Compound & Symmetry & Case & lab value & Functional & Result \\
\hline
CoFe & C2/m & - & Fe0.5Co0.5 (alloy): ordered moment 2.9 μB (for Fe, neutron diffraction) & optB86b-vdW+SOC & N(E) within ~0.2 eV of E$_F$ 1.807 states/eV per atom; maximum site-projected spin moment 0.424 Bohr magnetons; magnitude of the largest atomic orbital magnetic moment 0.011 Bohr magnetons \\
orthorhombic Al$_3$Cu$_3$MoNb & #25 & - & - & OFR2 & N(E) within ~0.2 eV of E$_F$ 0.565 states/eV per atom \\
InSe & I4/mmm & +0.5% biaxial strain in the (001) plane & - & OFR2 & N(E) within ~0.2 eV of E$_F$ 0.099 states/eV per atom; strain energy 0.301 meV per atom; avg. in-plane stress (+ = tension) 0.603 GPa \\
monoclinic RuI$_3$ (ruthenium(III) iodide) & #12 & - & - & r²SCAN+rVV10 & N(E) within ~0.2 eV of E$_F$ 0.773 states/eV per atom; spin polarization near the Fermi level -85.46 %; polycrystalline shear modulus in the Voigt-Reuss-Hill approximation 11.68 GPa; Young's modulus (Voigt–Reuss–Hill average) 28.44 GPa; maximum site-projected spin moment 0.652 Bohr magnetons; Poisson's ratio (Voigt–Reuss–Hill average) 0.218 \\